First-principles data

Calculations on gamma-tungsten trioxide with hybrid DFT (HSE06) yield a calculated bandgap of 2.69 eV. Experimentally, WO3 (P21/c) has a band gap of 2.7 eV (n-type).
Calculations on Nd3Ga3Ge2O10S3 (space group P-62c) (on the r2SCAN structure) with DD-RSH-CAM (remark: 4f levels left out) yield a calculated bandgap of 5.65 eV.